Simulation summary

orthorhombic Sc₂CoSi₂ (Pbam, no. 55); r2SCAN with spin–orbit coupling; magnetic anisotropy constant 0.13 MJ/m³; magnetic anisotropy energy 0.066 meV per magnetic atom
trigonal CaFeTeO₆ (P3̄1c, no. 163); r2SCAN+U; electron density of states mass 1.5 m_e; effective density of conduction states at 300 K 4.6e+19 per cm³; distance to the next conduction band of its spin 0.00 eV; distance to the conduction bottom of the other spin 1.26 eV; hole mass 4.5 m_e; hole density of states mass 3.0 m_e